First-principles data

formula & space group & functional & result \\
\hline
Li2NpPuS4 & P2/m & r2SCAN meta-GGA & magnetic moment 1.12 μB per atom \\
RbHo(SeO4)2 & P-3 & r2SCAN shifted to the HSE06 gap & ordinary index n$_o$ at 589 nm (E ⊥ c) 1.63; index of refraction along c at a wavelength of 589 nm 1.65 \\